Computed values

## Hg2SnS2Te [I4/mmm, no. 139], at 4.5 GPa
DFT-PBEsol results
density of states within about 0.2 eV of the Fermi level: 0.297 states/eV per atom

## Ni4AuIn [C2/m], at 7.5 GPa
DFT-r2SCAN results
density of states within about 0.2 eV of the Fermi level: 1.101 states/eV per atom

## Fe3Zn [I4/mmm, no. 139]
WC results
density of states within about 0.2 eV of the Fermi level: 0.740 states/eV per atom
mean Fermi velocity: 3.056 10⁵ m/s
spin polarisation near the Fermi level: -24.49 %
largest spin moment on one atom: 2.379 μB

## In3Te2 [R-3m, no. 166], at 1 GPa
DFT-r2SCAN results
density of states within about 0.2 eV of the Fermi level: 0.309 states/eV per atom

## Mo2Pt3 [P3m1, no. 156], at 12 GPa
DFT-r2SCAN results
density of states within about 0.2 eV of the Fermi level: 0.793 states/eV per atom

## TaNi6Si [P4/mmm]
MS0 results
density of states within about 0.2 eV of the Fermi level: 0.497 states/eV per atom

## CaHgAs [P63mc, no. 186], on the lattice of CaAuAs
DFT-r2SCAN results
density of states within about 0.2 eV of the Fermi level: 0.325 states/eV per atom

## TiNi5 [Cmmm, no. 65]
DFT-PBEsol results
density of states within about 0.2 eV of the Fermi level: 1.050 states/eV per atom
shear modulus (Hill average): 94.67 GPa
Young's modulus (Hill average): 248.4 GPa
Poisson's ratio (Hill average): 0.312
longitudinal speed of sound in a polycrystal: 6.341 km/s
transverse speed of sound in a polycrystal: 3.315 km/s

## Cd2Sn2ZnSe5 [R3m, no. 160], at 1.5 GPa
DFT-HSE06 results
density of states within about 0.2 eV of the Fermi level: 0.049 states/eV per atom

## Ti2PdCuGa4 [Amm2]
DFT-r2SCAN results
density of states within about 0.2 eV of the Fermi level: 0.517 states/eV per atom

## V3Co [Pm-3n]
DFT (LDA) results
density of states within about 0.2 eV of the Fermi level: 0.808 states/eV per atom

## CuAg7 [Fm-3m, no. 225], +2% biaxial strain in the (100) plane
DFT-r2SCAN results
density of states within about 0.2 eV of the Fermi level: 0.263 states/eV per atom
energy relative to the unstrained cell: 7.070 meV/atom
mean in-plane stress, positive in tension: 3.324 GPa